{"compound": "interstitial Cl at the Ti(0001)/4H-SiC(0001) interface", "system": "3.05×10¹⁴ atoms/cm²", "method": "r²SCAN", "remark": "the contact is strongly strained; a lone dopant may differ; an idealized interface; this method failed its lab check on Si and Ge", "E_seg (bulk 4H-SiC → interface) [eV]": -10.21, "segregation energy relative to bulk titanium [eV]": -0.21, "transfer energy of the impurity from bulk 4H-SiC to bulk Ti [eV]": -10.00}
{"compound": "amorphous Nd0.6Sc0.4O1.09N0.27 on GaN", "method": "dielectric-dependent PBE0", "remark": "a learned potential made the glass; 4f levels left out", "calculated forbidden gap width of the dielectric [eV]": 3.653}
{"compound": "F-43m InP(110) on F-43m CuBr(110)", "method": "r²SCAN+rVV10", "reversible work per unit area to separate the interface into two free surfaces [J m⁻²]": 1.05, "closest atomic contact across the interface [Å]": 2.17, "dipole-induced energy shift at the interface [eV]": -0.22}
{"compound": "AlGaN (Al fraction 0.4375)/InGaN (In fraction 0.125) interface grown on ZnO(0001)", "method": "HSE06 with spin–orbit coupling", "conduction band offset ΔEc (positive if lower in Al0.4375Ga0.5625N) [eV]": -0.787, "calculated Eg(Al0.4375Ga0.5625N) [eV]": 3.750, "calculated Eg(In0.125Ga0.875N) [eV]": 2.685}
{"compound": "ScAs(100) [Fm-3m] on a SrTa2O6(100) [Pnma] substrate", "method": "r²SCAN+rVV10", "minimum distance across the interface d_min [Å]": 2.16, "dipole-induced potential shift at the interface [eV]": 1.06}
{"compound": "IrGa/6H-SiC(000-1) Schottky contact", "method": "r²SCAN", "interfacial energy [J m⁻²]": 0.97}
{"compound": "LaGa0.25In0.75O3/KNbO3 interface grown on LaGa0.25In0.75O3(001)", "method": "a dielectric-dependent hybrid with spin–orbit coupling", "remark": "this method failed a lab check: barrier for electrons", "conduction band offset ΔEc (positive if lower in LaGa0.25In0.75O3) [eV]": -2.000}
{"compound": "Ca2In/6H-SiC(0001) Schottky contact", "method": "r²SCAN", "interfacial energy [J m⁻²]": 1.37}
{"compound": "a-Si0.9Ga0.1O1.67N0.19–monolayer MoTe2 interface", "method": "dielectric-dependent PBE0", "remark": "a learned potential made the glass; this method failed its lab check", "calculated forbidden gap width of the dielectric [eV]": 8.167}
{"compound": "Pt(111) [Fm-3m] on a SrCaGe(001) [Pnma] substrate", "method": "r²SCAN+rVV10", "minimum distance across the interface d_min [Å]": 2.45, "dipole-induced potential shift at the interface [eV]": 3.36}
{"compound": "Cd0.4375Mg0.5625S0.875Te0.125/Cd0.25Mg0.75S0.6875Te0.3125 interface grown on InP(001)", "method": "HSE06 with spin–orbit coupling", "conduction band offset ΔEc (positive if lower in Cd0.4375Mg0.5625S0.875Te0.125) [eV]": 0.348, "valence band offset ΔEv (positive if lower in Cd0.25Mg0.75S0.6875Te0.3125) [eV]": -0.501, "calculated Eg(Cd0.4375Mg0.5625S0.875Te0.125) [eV]": 2.539, "calculated Eg(Cd0.25Mg0.75S0.6875Te0.3125) [eV]": 2.387}
{"compound": "In0.125Al0.375Ga0.5As0.125Sb0.875/AlSb interface grown on InAs(001)", "method": "HSE06 with spin–orbit coupling", "conduction band offset ΔEc (positive if lower in In0.125Al0.375Ga0.5As0.125Sb0.875) [eV]": 0.228, "valence band offset ΔEv (positive if lower in AlSb) [eV]": 0.238, "calculated Eg(In0.125Al0.375Ga0.5As0.125Sb0.875) [eV]": 0.954, "calculated Eg(AlSb) [eV]": 1.419}